wurtzite AlN, Al-site Li paired with a N monovacancy, charge -2, spin 1/2, about Cs symmetry, nucleus: N with 4 Al at 1.88 to 1.92 Å, 1.92 Å from the atom with the most spin, mean of 2 alike; HSE06; isotropic ¹⁴N hyperfine coupling a: 16.1 MHz; axial ¹⁴N hyperfine coupling b (A∥ = a + 2b): 1.26 MHz; quadrupole coupling eQVzz/h of ¹⁴N: 0.10 MHz; field-gradient asymmetry η: 0.38; net spin on the atom (in its Voronoi cell): 0.030 electrons; net s spin on the atom (in its PAW sphere): 0.005 electrons
cubic BN (F-43m, No. 216), B-site Si paired with B-site Si, charge +1, spin 1/2, about C2v symmetry, nucleus: N with 3 B at 1.55 to 1.57 Å and 1 Si at 1.70 Å, 1.7 Å from the atom with the most spin, mean of 4 alike; r2SCAN on HSE06 geometries (remark: in a test radical the isotropic part was over 25% off the all-electron value); isotropic ¹⁴N hyperfine coupling a: 18.2 MHz; axial ¹⁴N hyperfine coupling b (A∥ = a + 2b): 1.84 MHz
hexagonal GaN, Ga-site Be paired with Ga-site Ca, charge -1, spin 1/2, about C1 symmetry, nucleus: N with 1 Be at 1.79 Å and 3 Ga at 1.94 to 1.95 Å, 2.65 Å from the atom with the most spin; DD-PBE0 on HSE06 geometries; isotropic ¹⁴N hyperfine coupling a: 15.1 MHz; axial ¹⁴N hyperfine coupling b (A∥ = a + 2b): 5.23 MHz; quadrupole coupling eQVzz/h of ¹⁴N: -0.77 MHz; net spin on the atom (in its Voronoi cell): 0.099 electrons
β-Si₃N₄, Si-site Hg, charge -3, spin 1/2, about Cs symmetry, nucleus: N with 2 Si at 1.65 Å and 1 Hg at 2.21 Å, 2.21 Å from the atom with the most spin; HSE06 (remark: this charge is never the stable one); isotropic ¹⁴N hyperfine coupling a: 20.2 MHz; axial ¹⁴N hyperfine coupling b (A∥ = a + 2b): 7.78 MHz; quadrupole coupling eQVzz/h of ¹⁴N: -1.42 MHz; field-gradient asymmetry η: 0.03; net spin on the atom (in its Voronoi cell): 0.143 electrons; net s spin on the atom (in its PAW sphere): 0.009 electrons